| compound | symmetry | method | calculated least direct gap [eV] | calculated band gap with spin-orbit coupling [eV] |
|---|---|---|---|---|
| In2GeTe4 | I-4 | r2SCAN+rVV10 | 1.34 | 0.71 |